Calculated properties

At the r2SCAN+rVV10 level, trigonal Cu3MgO6H6Cl2 (P-3m1) shows a layer net moment of 3 μB per formula unit, a layer thickness between outermost nuclei of 4.05 Å, a layer strain when freed of 0.0 %, a layer spacing in the crystal of 5.72 Å and a shortest contact between layers of 2.26 Å.

At the r2SCAN+U+rVV10 level, orthorhombic NiBrCl (Pmn21) shows a layer net moment of 2 μB per formula unit, a layer thickness between outermost nuclei of 2.91 Å, a layer strain when freed of 0.0 %, a layer spacing in the crystal of 5.97 Å and a shortest contact between layers of 3.77 Å.

At the r2SCAN+rVV10 level, UNI (P4/nmm) shows a layer net moment of 2 μB per formula unit, a layer thickness between outermost nuclei of 6.25 Å, a layer strain when freed of 0.0 %, a layer spacing in the crystal of 9.42 Å and a shortest contact between layers of 4.22 Å.

At the r2SCAN+rVV10 level, monoclinic MnGeSe3 (P21/m) shows a layer net moment of 3.3 μB per formula unit, a layer thickness between outermost nuclei of 6.20 Å, a layer spacing in the crystal of 9.21 Å and a shortest contact between layers of 3.74 Å.

At the r2SCAN+rVV10 level, monoclinic TiMnSe4 (P2/m) shows a layer net moment of 3.06 μB per formula unit, a layer thickness between outermost nuclei of 3.02 Å, a layer strain when freed of -0.4 %, a layer spacing in the crystal of 6.02 Å and a shortest contact between layers of 3.67 Å.

According to r2SCAN+rVV10, rhombohedral Zr3CrSe8 (R-3m) has a layer net moment of 2.73 μB per formula unit, a layer thickness between outermost nuclei of 3.26 Å, a layer spacing in the crystal of 6.27 Å and a shortest contact between layers of 3.73 Å.

According to r2SCAN+rVV10, rhombohedral RuI3 (ruthenium(III) iodide) (R-3) has a layer net moment of 1 μB per formula unit, a layer thickness between outermost nuclei of 3.06 Å, a layer strain when freed of 0.6 %, a layer spacing in the crystal of 6.39 Å and a shortest contact between layers of 4.03 Å.

According to r2SCAN+rVV10, monoclinic IrPtSe4 (P2/m) has a layer net moment of 1 μB per formula unit, a layer thickness between outermost nuclei of 2.68 Å, a layer spacing in the crystal of 5.04 Å and a shortest contact between layers of 3.20 Å.

At the r2SCAN+rVV10 level, rhombohedral Hf3CrSe8 (R-3m) shows a layer net moment of 2.78 μB per formula unit, a layer thickness between outermost nuclei of 3.23 Å, a layer strain when freed of -0.5 %, a layer spacing in the crystal of 6.29 Å and a shortest contact between layers of 3.77 Å.

According to r2SCAN+rVV10, monoclinic CrPd2Te6 (C2/m) has a layer net moment of 2.78 μB per formula unit, a layer thickness between outermost nuclei of 3.20 Å, a layer spacing in the crystal of 6.03 Å and a shortest contact between layers of 3.62 Å.

At the r2SCAN+rVV10 level, trigonal RhMn2Te6 (P-31m) shows a layer net moment of 5.65 μB per formula unit, a layer thickness between outermost nuclei of 3.11 Å, a layer strain when freed of -4.8 %, a layer spacing in the crystal of 5.70 Å and a shortest contact between layers of 3.63 Å.

According to r2SCAN+U+rVV10, CaFe2Cl6 (C2/m) has a layer net moment of 8 μB per formula unit, a layer thickness between outermost nuclei of 2.82 Å, a layer strain when freed of 0.0 %, a layer spacing in the crystal of 5.89 Å and a shortest contact between layers of 3.58 Å.

At the r2SCAN+rVV10 level, SrEuH2I2 (P4mm) shows a layer net moment of 7 μB per formula unit, a layer thickness between outermost nuclei of 5.76 Å, a layer strain when freed of -1.4 %, a layer spacing in the crystal of 8.38 Å and a shortest contact between layers of 4.14 Å.

According to r2SCAN+rVV10, La4C2Se (R-3m) has a layer net moment of 0.69 μB per formula unit, a layer thickness between outermost nuclei of 9.83 Å, a layer strain when freed of 0.0 %, a layer spacing in the crystal of 14.04 Å and a shortest contact between layers of 4.73 Å.

According to r2SCAN+rVV10, CrPoBr (P3m1) has a layer net moment of 3 μB per formula unit, a layer thickness between outermost nuclei of 3.14 Å, a layer strain when freed of -0.2 %, a layer spacing in the crystal of 6.53 Å and a shortest contact between layers of 4.05 Å.

According to r2SCAN+rVV10, BaZnAl (Cmcm) has a layer net moment of 0.19 μB per formula unit, a layer thickness between outermost nuclei of 5.78 Å, a layer spacing in the crystal of 10.02 Å and a shortest contact between layers of 4.70 Å.

At the r2SCAN+rVV10 level, trigonal CrTeBr (P3m1) shows a layer net moment of 3 μB per formula unit, a layer thickness between outermost nuclei of 3.08 Å, a layer strain when freed of -0.2 %, a layer spacing in the crystal of 6.48 Å and a shortest contact between layers of 4.05 Å.

At the r2SCAN+U+rVV10 level, InCrSnF6 (P3m1) shows a layer net moment of 3 μB per formula unit, a layer thickness between outermost nuclei of 3.61 Å, a layer strain when freed of 0.0 %, a layer spacing in the crystal of 4.88 Å and a shortest contact between layers of 3.07 Å.

At the r2SCAN+rVV10 level, PuBrCl (P3m1) shows a layer net moment of 6 μB per formula unit, a layer thickness between outermost nuclei of 3.67 Å, a layer strain when freed of 0.0 %, a layer spacing in the crystal of 6.66 Å and a shortest contact between layers of 3.73 Å.

At the r2SCAN+rVV10 level, tetragonal NbCu2Se4 (P-42m) shows a layer net moment of 1 μB per formula unit, a layer thickness between outermost nuclei of 2.66 Å, a layer strain when freed of -0.3 %, a layer spacing in the crystal of 5.14 Å and a shortest contact between layers of 3.77 Å.

According to r2SCAN+rVV10, orthorhombic CrAlSe3 (Cmc21) has a layer net moment of 3 μB per formula unit, a layer thickness between outermost nuclei of 7.11 Å, a layer spacing in the crystal of 9.68 Å and a shortest contact between layers of 3.88 Å.

According to r2SCAN+rVV10, trigonal Pt2PdBa6 (P-31m) has a layer net moment of 0.86 μB per formula unit, a layer thickness between outermost nuclei of 3.30 Å, a layer strain when freed of 0.6 %, a layer spacing in the crystal of 7.51 Å and a shortest contact between layers of 4.85 Å.